Compound; Space group; Method; Result
TaPt2S5Te; Cm, monoclinic; r2SCAN+D3(BJ); "density 7.689 g/cm³; mean distance to the nearest neighbour 2.409 Å; lattice constant b 3.508 Å; lattice constant c 8.293 Å; β of the conventional cell 105.3 °; mean distance from S to its 3 nearest neighbours 2.451 Å"
intermetallic MgZrIrTl; F-43m, cubic; r2SCAN; "density 11.62 g/cm³; mean distance to the nearest neighbour 2.875 Å; lattice constant a 6.640 Å; mean distance from the Tl site to its 8 nearest neighbours 2.875 Å"
intermetallic Ba4CuAg7; Fmm2, orthorhombic; r2SCAN; "density 6.496 g/cm³; mean distance to the nearest neighbour 2.975 Å; lattice constant a 8.774 Å; lattice constant b 9.590 Å; lattice constant c 16.62 Å; mean distance from Ag to its 3 nearest neighbours 2.789 Å"
intermetallic Ir6SnPb5; R32, rhombohedral; r2SCAN; "density 15.39 g/cm³; mean distance to the nearest neighbour 2.725 Å; lattice constant a 7.126 Å; lattice constant c 16.99 Å; mean distance from Sn to its 6 nearest neighbours 2.702 Å; mean distance from Pb to its 6 nearest neighbours 2.779 Å"